Simulation summary

tetragonal TaPt5Zn4 (P4/mmm, no. 123); r²SCAN; Ta 5d electron count per atom (filled states) 4.0; mean energy of the filled tantalum 5d states measured from the Fermi level -2.99 eV; Pt 5d electron count per atom (filled states) 9.2; mean energy of the filled platinum 5d states measured from the Fermi level -3.67 eV; Zn 3d electron count per atom (filled states) 10; mean energy of the filled zinc 3d states measured from the Fermi level -7.47 eV
InVCl2F (P4/mmm); r²SCAN+U; maximum integrated spin magnetization within an atomic sphere 2.20 μ_B
tetragonal TaV2Ga (P4/mmm, no. 123); r²SCAN + spin-orbit coupling; mL(V) with spins along the c direction -0.075 μ_B; orbital moment μL of V for spins parallel to the a axis -0.061 μ_B
monoclinic C4H9CuNO3 (P2_1/c, no. 14); r²SCAN+rVV10; magnetization M 0.00 μB/atom